{"compound": "monoclinic HfO2", "system": "Zr-on-Hf substitution next to an O self-interstitial, q = +2", "method": "DFT (r2SCAN)", "remark": "such values missed their lab check", "initial-state chemical shift of the oxygen 1s binding energy, referenced to the perfect lattice, for the atom with the higher value of 2 distinct kinds lying 2.9 Å from the centre of the defect [eV]": 3.71, "defect-induced change in the 1s binding energy of one oxygen atom 3.0 Å from the center of the defect (initial-state model, relative to the perfect crystal) [eV]": 0.33, "defect-induced change in the 1s binding energy of one oxygen atom 3.1 Å from the center of the defect (initial-state model, relative to the perfect crystal) [eV]": 0.42, "defect-induced change in the 1s binding energy of one oxygen atom 3.2 Å from the center of the defect (initial-state model, relative to the perfect crystal) [eV]": 0.43, "defect-induced change in the 1s binding energy of one oxygen atom 3.3 Å from the center of the defect (initial-state model, relative to the perfect crystal) [eV]": 0.37, "defect-induced change in the 1s binding energy of one oxygen atom 3.6 Å from the center of the defect (initial-state model, relative to the perfect crystal) [eV]": 0.54}
{"compound": "HfZrO4", "space_group": "Pc", "system": "F on O's site next to N on O's site, polar orthorhombic phase, Hf and Zr in alternate (001) planes, charge -2, on the O site with 2 Zr at 2.04 to 2.16 Å and 1 Hf at 2.13 Å and the O site with 2 Hf at 2.12 to 2.24 Å and 2 Zr at 2.15 to 2.26 Å", "method": "DFT (r2SCAN)", "remark": "such values missed their lab check", "defect-induced change in the 1s binding energy of one oxygen atom 2.4 Å from the center of the defect (initial-state model, relative to the perfect crystal) [eV]": -0.19, "defect-induced change in the 1s binding energy of one oxygen atom 2.7 Å from the center of the defect (initial-state model, relative to the perfect crystal) [eV]": -0.33, "initial-state O 1s BE shift vs. the perfect crystal (avg. of 2 atoms, 3.0 Å from defect center) [eV]": -0.23, "defect-induced change in the 1s binding energy of one oxygen atom 3.2 Å from the center of the defect (initial-state model, relative to the perfect crystal) [eV]": -0.18, "defect-induced change in the 1s binding energy of one oxygen atom 3.7 Å from the center of the defect (initial-state model, relative to the perfect crystal) [eV]": -0.11, "O 1s binding energy shift from the defect-free crystal in the initial-state approximation, for one atom 4.0 Å from the defect centre (lower value of 2 site types at this distance) [eV]": -0.44}
{"compound": "alpha-quartz SiO2", "space_group": "P3221", "system": "As on Si's site next to interstitial H, charge 0", "method": "DFT (r2SCAN)", "remark": "such values missed their lab check", "defect-induced change in the 1s binding energy of one oxygen atom 1.3 Å from the center of the defect (initial-state model, relative to the perfect crystal) [eV]": 0.32, "defect-induced change in the 1s binding energy of one oxygen atom 1.7 Å from the center of the defect (initial-state model, relative to the perfect crystal) [eV]": -0.03, "defect-induced change in the 1s binding energy of one oxygen atom 1.8 Å from the center of the defect (initial-state model, relative to the perfect crystal) [eV]": 0.08, "defect-induced change in the 1s binding energy of one oxygen atom 2.0 Å from the center of the defect (initial-state model, relative to the perfect crystal) [eV]": -0.82, "defect-induced change in the 1s binding energy of one oxygen atom 3.4 Å from the center of the defect (initial-state model, relative to the perfect crystal) [eV]": -0.04, "defect-induced change in the 1s binding energy of one oxygen atom 3.5 Å from the center of the defect (initial-state model, relative to the perfect crystal) [eV]": -0.18}
{"compound": "α-Al2O3", "system": "F-on-O substitution next to a Ge-on-Al substitution, q = 0", "method": "DFT (r2SCAN)", "remark": "such values missed their lab check", "defect-induced change in the 1s binding energy of one oxygen atom 2.4 Å from the center of the defect (initial-state model, relative to the perfect crystal) [eV]": -0.50, "defect-induced change in the 1s binding energy of one oxygen atom 2.5 Å from the center of the defect (initial-state model, relative to the perfect crystal) [eV]": -0.51, "initial-state chemical shift of the oxygen 1s binding energy, referenced to the perfect host, for the atom with the 3rd highest value among 3 distinct kinds located 2.6 Å from the centre of the defect [eV]": -0.18, "O 1s BE(defective) − BE(pristine), initial state only, single atom, 2nd highest value of 3 kinds of site at 2.6 Å from the defect centre [eV]": -0.12, "oxygen 1s initial-state core-level shift (CLS) in binding energy with respect to the pristine crystal, for the one atom with the highest value among 3 inequivalent types 2.6 Å from the center of the defect [eV]": 0.33, "defect-induced change in the 1s binding energy of one oxygen atom 2.8 Å from the center of the defect (initial-state model, relative to the perfect crystal) [eV]": 0.20}
{"compound": "monoclinic ZrO2", "space_group": "P21/c", "system": "As on O's site, charge +1, on the O site with 3 Zr at 2.05 to 2.16 Å", "method": "DFT (r2SCAN)", "remark": "such values missed their lab check", "defect-induced change in the 1s binding energy of one oxygen atom 2.2 Å from the center of the defect (initial-state model, relative to the perfect crystal) [eV]": 1.31, "initial-state chemical shift of the oxygen 1s binding energy, referenced to the perfect host, for the atom with the 3rd highest value among 3 distinct kinds located 2.7 Å from the centre of the defect [eV]": 0.15, "O 1s BE(defective) − BE(pristine), initial state only, single atom, 2nd highest value of 3 kinds of site at 2.7 Å from the defect centre [eV]": 0.36, "oxygen 1s initial-state core-level shift (CLS) in binding energy with respect to the pristine crystal, for the one atom with the highest value among 3 inequivalent types 2.7 Å from the center of the defect [eV]": 0.43, "defect-induced change in the 1s binding energy of one oxygen atom 2.8 Å from the center of the defect (initial-state model, relative to the perfect crystal) [eV]": 0.33, "O 1s binding energy shift from the defect-free crystal in the initial-state approximation, for one atom 2.9 Å from the defect centre (lower value of 2 site types at this distance) [eV]": -0.08}
{"compound": "monoclinic Ga2O3", "system": "F-on-O substitution next to interstitial H, charge state 0, at the O site coordinated by 3 Ga at 1.84–1.94 Å", "method": "DFT (r2SCAN)", "remark": "such values missed their lab check", "O 1s binding energy shift from the defect-free crystal in the initial-state approximation, for one atom 3.5 Å from the defect centre (lower value of 2 site types at this distance) [eV]": -0.21, "initial-state chemical shift of the oxygen 1s binding energy, referenced to the perfect lattice, for the atom with the higher value of 2 distinct kinds lying 3.5 Å from the centre of the defect [eV]": 0.09, "defect-induced change in the 1s binding energy of one oxygen atom 3.6 Å from the center of the defect (initial-state model, relative to the perfect crystal) [eV]": 0.11}
{"compound": "bixbyite In2O3", "space_group": "Ia-3, no. 206", "system": "C-on-O substitution next to a Ge-on-In substitution, charge state +3, at the In site coordinated by 6 O at 2.13–2.23 Å", "method": "DFT (r2SCAN)", "remark": "such values missed their lab check", "defect-induced change in the 1s binding energy of one oxygen atom 2.1 Å from the center of the defect (initial-state model, relative to the perfect crystal) [eV]": 1.38, "O 1s binding energy shift from the defect-free crystal in the initial-state approximation, for one atom 2.3 Å from the defect centre (lower value of 2 site types at this distance) [eV]": 0.99, "initial-state chemical shift of the oxygen 1s binding energy, referenced to the perfect lattice, for the atom with the higher value of 2 distinct kinds lying 2.3 Å from the centre of the defect [eV]": 3.16, "defect-induced change in the 1s binding energy of one oxygen atom 2.4 Å from the center of the defect (initial-state model, relative to the perfect crystal) [eV]": 1.61, "defect-induced change in the 1s binding energy of one oxygen atom 2.6 Å from the center of the defect (initial-state model, relative to the perfect crystal) [eV]": 3.29, "defect-induced change in the 1s binding energy of one oxygen atom 3.7 Å from the center of the defect (initial-state model, relative to the perfect crystal) [eV]": 1.10}
{"compound": "InGaZnO4", "space_group": "P2/m", "system": "vacancy of O, Ga and Zn ordered in rows, charge 0, on the O site with 2 Ga at 1.88 to 2.15 Å and 2 Zn at 1.97 Å", "method": "DFT (r2SCAN)", "remark": "such values missed their lab check", "defect-induced change in the 1s binding energy of one oxygen atom 3.3 Å from the center of the defect (initial-state model, relative to the perfect crystal) [eV]": -0.09, "defect-induced change in the 1s binding energy of one oxygen atom 3.4 Å from the center of the defect (initial-state model, relative to the perfect crystal) [eV]": -0.09, "defect-induced change in the 1s binding energy of one oxygen atom 4.3 Å from the center of the defect (initial-state model, relative to the perfect crystal) [eV]": 0.28}
{"compound": "B4 OZn", "system": "Na-on-Zn substitution next to a Si-on-Zn substitution, q = +1", "method": "DFT (r2SCAN)", "remark": "such values missed their lab check", "defect-induced change in the 1s binding energy of one oxygen atom 1.1 Å from the center of the defect (initial-state model, relative to the perfect crystal) [eV]": 0.83, "initial-state O 1s BE shift vs. the perfect crystal (avg. of 2 atoms, 2.3 Å from defect center) [eV]": 1.33, "O 1s binding energy shift from the defect-free crystal in the initial-state approximation, for one atom 2.7 Å from the defect centre (lower value of 2 site types at this distance) [eV]": -0.48, "initial-state chemical shift of the oxygen 1s binding energy, referenced to the perfect lattice, for the atom with the higher value of 2 distinct kinds lying 2.7 Å from the centre of the defect [eV]": -0.40, "defect-induced change in the 1s binding energy of one oxygen atom 3.2 Å from the center of the defect (initial-state model, relative to the perfect crystal) [eV]": 1.35, "O 1s binding energy shift from the defect-free crystal in the initial-state approximation, for one atom 3.6 Å from the defect centre (lower value of 2 site types at this distance) [eV]": -0.62}
{"compound": "cubic Sc2O3", "space_group": "Ia-3", "system": "vacancy of O next to a vacancy of O, charge 0", "method": "DFT (r2SCAN)", "remark": "such values missed their lab check", "defect-induced change in the 1s binding energy of one oxygen atom 3.0 Å from the center of the defect (initial-state model, relative to the perfect crystal) [eV]": -0.01, "initial-state O 1s BE shift vs. the perfect crystal (avg. of 2 atoms, 3.2 Å from defect center) [eV]": 0.13, "initial-state O 1s BE shift vs. the perfect crystal (avg. of 2 atoms, 3.3 Å from defect center) [eV]": 0.08, "initial-state O 1s BE shift vs. the perfect crystal (avg. of 2 atoms, 3.9 Å from defect center) [eV]": 0.03, "initial-state O 1s BE shift vs. the perfect crystal (avg. of 2 atoms, 4.0 Å from defect center) [eV]": 0.05}
{"compound": "rutile O2Sn", "space_group": "P42/mnm, no. 136", "system": "N-on-O substitution next to a Zn-on-Sn substitution, q = +3", "method": "DFT (r2SCAN)", "remark": "such values missed their lab check", "O 1s binding energy shift from the defect-free crystal in the initial-state approximation, for one atom 3.4 Å from the defect centre (lower value of 2 site types at this distance) [eV]": 1.17, "initial-state chemical shift of the oxygen 1s binding energy, referenced to the perfect lattice, for the atom with the higher value of 2 distinct kinds lying 3.4 Å from the centre of the defect [eV]": 1.25, "defect-induced change in the 1s binding energy of one oxygen atom 3.5 Å from the center of the defect (initial-state model, relative to the perfect crystal) [eV]": 1.00, "defect-induced change in the 1s binding energy of one oxygen atom 3.7 Å from the center of the defect (initial-state model, relative to the perfect crystal) [eV]": 1.26, "initial-state O 1s BE shift vs. the perfect crystal (avg. of 2 atoms, 4.3 Å from defect center) [eV]": 1.13, "defect-induced change in the 1s binding energy of one oxygen atom 4.6 Å from the center of the defect (initial-state model, relative to the perfect crystal) [eV]": 1.27}
{"compound": "argutite (GeO2)", "system": "interstitial H, q = +1", "method": "DFT (r2SCAN)", "remark": "such values missed their lab check", "defect-induced change in the 1s binding energy of one oxygen atom 1.0 Å from the center of the defect (initial-state model, relative to the perfect crystal) [eV]": 2.05, "defect-induced change in the 1s binding energy of one oxygen atom 1.9 Å from the center of the defect (initial-state model, relative to the perfect crystal) [eV]": 0.50, "initial-state O 1s BE shift vs. the perfect crystal (avg. of 2 atoms, 2.1 Å from defect center) [eV]": 0.39, "defect-induced change in the 2p binding energy of one germanium atom 2.3 Å from the center of the defect (initial-state model, relative to the perfect crystal) [eV]": 0.52, "initial-state O 1s BE shift vs. the perfect crystal (avg. of 2 atoms, 2.3 Å from defect center) [eV]": 0.37, "initial-state Ge 2p BE shift vs. the perfect crystal (avg. of 2 atoms, 2.4 Å from defect center) [eV]": 0.59}
{"compound": "cubic MgO", "space_group": "Fm-3m, no. 225", "system": "Mg vacancy defect next to interstitial H, q = -1", "method": "DFT (r2SCAN)", "remark": "such values missed their lab check", "defect-induced change in the 1s binding energy of one oxygen atom 1.5 Å from the center of the defect (initial-state model, relative to the perfect crystal) [eV]": 1.50, "initial-state O 1s BE shift vs. the perfect crystal (avg. of 4 atoms, 2.3 Å from defect center) [eV]": -1.05, "defect-induced change in the 1s binding energy of one oxygen atom 2.7 Å from the center of the defect (initial-state model, relative to the perfect crystal) [eV]": -1.22}